DFT results

Task: estimate the PBEsol ΔSCF on r2SCAN geometries result for v(Ga)-Si(Ga) in gallium nitride (GaN) (charge -2, atom: N with 3 Ga at 1.84 to 1.85 Å, 2.1 Å from the defect) (remark: such values missed their lab check).
Answer: core-level N 1s binding-energy shift (relative to the perfect crystal) -2.12 eV

Q: What does HSE06 ΔSCF on r2SCAN geometries give for N(O)-N(O) in anatase titanium dioxide (charge +2, atom: N with 1 N at 1.24 Å and 3 Ti at 1.99 to 2.73 Å, part of the defect) (remark: such values missed their lab check)?
A: The core-level N 1s binding-energy shift (relative to N on O's site at charge -1) is 4.47 eV.

Q: What does HSE06 ΔSCF on r2SCAN+rVV10 geometries give for an N atom (bonded to 2 C and Hf; one of 2 alike) of intact adsorbed Hf(NMe2)4 on clean monoclinic HfO2(-111) surface (areal coverage of 0.76 per square nanometer) (remark: not checked against measurements)?
A: The core-level N 1s binding-energy shift (relative to N bonded to 2 C and Hf in gaseous Hf(NMe2)4) is -0.64 eV.

Task: estimate the PBEsol ΔSCF on r2SCAN geometries result for a vacancy of N next to interstitial H in beta-Si3N4 [P63/m] (charge +2, on the N site with 3 Si at 1.73 Å, atom: N with 3 Si at 1.66 to 1.77 Å, 2.8 Å from the defect) (remark: such values missed their lab check).
Answer: core-level N 1s binding-energy shift (relative to the same site in the perfect crystal) 1.65 eV and core-level N 1s binding-energy shift (relative to the mean over N's sites in the perfect crystal) 1.74 eV

Q: What does r2SCAN ΔSCF on r2SCAN+rVV10 geometries give for an N atom (in C4H15HfN2O3Si; bonded to 2 C and Si) of the adsorbed product of the step Hf-O-H* + SiH(NMe2)3 → Hf-O-SiH(NMe2)2* + HNMe2 (earlier: HfCl4 binds at O-H and loses Cl as HCl, then H2O replaces the grafted group's Cl with OH, releasing HCl (three times)) on α-cristobalite SiO2(101) with 4.9 single silanols per nm² (coverage 0.61 per nm²) (remark: not checked against measurements; the product may have lower forms)?
A: The core-level N 1s binding-energy shift (relative to N bonded to 2 C and Si in gaseous SiH(NMe2)3) is 0.56 eV, the initial-state part of the N 1s shift (relative to N bonded to 2 C and Si in gaseous SiH(NMe2)3) is 1.12 eV and the final-state (screening) part of the N 1s shift (relative to N bonded to 2 C and Si in gaseous SiH(NMe2)3) is -0.56 eV.

Task: estimate the HSE06 ΔSCF result for an N atom (bonded to 3 Si at 1.70 to 1.79 Å; 3.4 Å from the defect's centre; 3.7 Å into the amorphous Si3N4 from the interface) at a Si dangling bond (backed by two N and one O) (charge 0; spin moment 1 μB; 0.7 Å into the amorphous Si3N4 from the interface) in a stack of layer of SiO2 on top of Si3N4 (remark: atoms' shifts narrowly missed their lab check; one small model of the interface; the mean of any spin-split line).
Answer: core-level N 1s binding-energy shift (relative to the mean line inside the amorphous Si3N4 without the defect) 0.31 eV

Task: estimate the PBEsol ΔSCF on r2SCAN+rVV10 geometries result for an N atom (bonded to H and 2 C, and to Si of the surface) of intact adsorbed HNMe2 on Si(100)-(2×1), with one F on each dimer atom (coverage 0.85 per nm²) (remark: not checked against measurements).
Answer: core-level N 1s binding-energy shift (relative to N bonded to H and 2 C in gaseous HNMe2) 1.41 eV

Q: What does r2SCAN ΔSCF on r2SCAN+rVV10 geometries give for an N atom (in C2H6N; bonded to 2 C, and to Ir of the surface) of reacted ZrCp(NMe2)3 (split into C9H17N2Zr (on Ir) and C2H6N (on Ir)) on bare Ir(111) slab (areal coverage of 0.98 per square nanometer) (remark: not checked against measurements; other products may be lower)?
A: The core-level N 1s binding-energy shift (relative to N bonded to 2 C and Zr in gaseous ZrCp(NMe2)3, after adding the adsorbate-free surface's work function) is 0.49 eV, the initial-state part of the N 1s shift (relative to N bonded to 2 C and Zr in gaseous ZrCp(NMe2)3, after adding the adsorbate-free surface's work function) is 3.44 eV and the final-state (screening) part of the N 1s shift (relative to N bonded to 2 C and Zr in gaseous ZrCp(NMe2)3, after adding the adsorbate-free surface's work function) is -2.95 eV.